Calculated properties

Calculations on ordered HgTl2Se0.5Te0.5 (P2/m) with PBEsol yield a Voigt–Reuss–Hill shear modulus of 8.15 GPa, a Hill-averaged Young's modulus of 21.83 GPa, a polycrystalline Poisson's ratio ν (Hill average) of 0.340, a polycrystalline longitudinal sound velocity of 1.857 km/s, an isotropic aggregate V_S of 0.915 km/s and a Debye temperature from elastic constants of 98.01 K.
With r2SCAN, we obtain for K2ZrCl4Br2 (I4/m) a Voigt–Reuss–Hill shear modulus of 6.38 GPa, a Hill-averaged Young's modulus of 16.40 GPa, a stiffness matrix element C11 of 21.12 GPa, a stiffness matrix element C12 of 5.24 GPa and a stiffness matrix element C13 of 9.82 GPa.
Calculations on ordered ZnS0.4Se0.4Te0.2 (P-1) with PET-OMAD-S (machine-learned potential) yield a Voigt–Reuss–Hill shear modulus of 24.24 GPa, a Hill-averaged Young's modulus of 63.97 GPa, a polycrystalline Poisson's ratio ν (Hill average) of 0.319, a polycrystalline longitudinal sound velocity of 3.877 km/s, an isotropic aggregate V_S of 1.998 km/s and a Debye temperature from elastic constants of 251.8 K.
Calculations on VPd5Te (P4/mmm) with MACE-MPA-0 (machine-learned potential) yield a Voigt–Reuss–Hill shear modulus of 43.01 GPa, a Hill-averaged Young's modulus of 114.0 GPa, a maximum zone-centre phonon frequency ω_max of the modelled cell of 201.4 cm-1, a polycrystalline Poisson's ratio ν (Hill average) of 0.326, a polycrystalline longitudinal sound velocity of 4.098 km/s and an isotropic aggregate V_S of 2.083 km/s.
Calculations on Ti2FeAuCo2Al2 (P-4m2) with SevenNet-l3i5 (machine-learned potential) (remark: not the ground state; doubtful: it relaxed to a cell whose proportions differ from the given one's by over 8%) yield a Voigt–Reuss–Hill shear modulus of 45.57 GPa, a Hill-averaged Young's modulus of 123.8 GPa, a stiffness matrix element C11 of 220.2 GPa, a stiffness matrix element C12 of 91.92 GPa, a stiffness matrix element C13 of 128.0 GPa and a stiffness matrix element C33 of 179.6 GPa.
Calculations on LiHf3O6 (Cm) with MACE-MPA-0 (machine-learned potential) yield a Voigt–Reuss–Hill shear modulus of 56.48 GPa, a Hill-averaged Young's modulus of 151.3 GPa, a polycrystalline Poisson's ratio ν (Hill average) of 0.340, a polycrystalline longitudinal sound velocity of 5.227 km/s, an isotropic aggregate V_S of 2.575 km/s and a Debye temperature from elastic constants of 371.4 K.
Calculations on Cd4IrAuIn2 (P-6m2) with PET-MAD-S 1.6 (machine-learned potential) yield a Voigt–Reuss–Hill shear modulus of 25.04 GPa, a Hill-averaged Young's modulus of 68.76 GPa, a stiffness matrix element C11 of 139.0 GPa, a stiffness matrix element C12 of 95.40 GPa, a stiffness matrix element C13 of 51.85 GPa and a stiffness matrix element C33 of 140.4 GPa.
With PET-OMat-S (machine-learned potential), we obtain for Hf5C4N (R-3m) a Voigt–Reuss–Hill shear modulus of 175.8 GPa, a Hill-averaged Young's modulus of 423.0 GPa, a stiffness matrix element C11 of 470.9 GPa, a stiffness matrix element C12 of 119.0 GPa, a stiffness matrix element C13 of 125.1 GPa and a stiffness matrix element C33 of 455.5 GPa.
With rVV10, we obtain for C6H4F4Br2N2 (P-1) a Voigt–Reuss–Hill shear modulus of 6.51 GPa, a Hill-averaged Young's modulus of 16.86 GPa and a polycrystalline Poisson's ratio ν (Hill average) of 0.294.
Calculations on Cu9InSn2 (P-6m2) with PET-OMat-S (machine-learned potential) yield a Voigt–Reuss–Hill shear modulus of 14.51 GPa, a Hill-averaged Young's modulus of 41.20 GPa, a stiffness matrix element C11 of 86.79 GPa, a stiffness matrix element C12 of 77.05 GPa, a stiffness matrix element C13 of 86.57 GPa and a stiffness matrix element C33 of 133.7 GPa.
With PBEsol, we obtain for TiFe2Si (Fm-3m) (on the lattice of TiFe2Ge) a Voigt–Reuss–Hill shear modulus of 137.3 GPa, a Hill-averaged Young's modulus of 337.0 GPa, a stiffness matrix element C11 of 402.5 GPa, a stiffness matrix element C12 of 106.9 GPa and a stiffness matrix element C44 of 130.8 GPa.
With PBEsol, we obtain for Ga4In3N7 (R3m) a Voigt–Reuss–Hill shear modulus of 72.65 GPa, a Hill-averaged Young's modulus of 189.0 GPa, a stiffness matrix element C11 of 270.1 GPa, a stiffness matrix element C12 of 101.6 GPa and a stiffness matrix element C13 of 88.16 GPa.
With SevenNet-l3i5+D3(BJ) (machine-learned potential), we obtain for ordered Mg0.2Cd0.8Te (R3m) a Voigt–Reuss–Hill shear modulus of 10.84 GPa, a Hill-averaged Young's modulus of 29.75 GPa, a stiffness matrix element C11 of 57.08 GPa, a stiffness matrix element C12 of 31.60 GPa, a stiffness matrix element C13 of 27.89 GPa and a stiffness matrix element C33 of 60.90 GPa.
Calculations on Mo3C (Pnma) with PET-OMat-S (machine-learned potential) yield a Voigt–Reuss–Hill shear modulus of 94.79 GPa, a Hill-averaged Young's modulus of 255.3 GPa, a polycrystalline Poisson's ratio ν (Hill average) of 0.347, a polycrystalline longitudinal sound velocity of 6.458 km/s, an isotropic aggregate V_S of 3.128 km/s and a Debye temperature from elastic constants of 446.9 K.
Calculations on La2Rh4FeSb3 (P-4m2) (on the lattice of La2Rh4FeAs3) with PET-OMat-S (machine-learned potential) yield a Voigt–Reuss–Hill shear modulus of 50.89 GPa, a Hill-averaged Young's modulus of 140.9 GPa, a stiffness matrix element C11 of 253.0 GPa, a stiffness matrix element C12 of 151.9 GPa, a stiffness matrix element C13 of 191.8 GPa and a stiffness matrix element C33 of 280.4 GPa.
With SevenNet-0 (machine-learned potential), we obtain for CaUSi4 (C2/c) a Voigt–Reuss–Hill shear modulus of 25.73 GPa, a Hill-averaged Young's modulus of 69.69 GPa, a maximum zone-centre phonon frequency ω_max of the modelled cell of 389.9 cm-1, a configurational energy (Pmma ordering taken as zero) of -0.617 meV/atom, a polycrystalline Poisson's ratio ν (Hill average) of 0.354 and a polycrystalline longitudinal sound velocity of 4.496 km/s.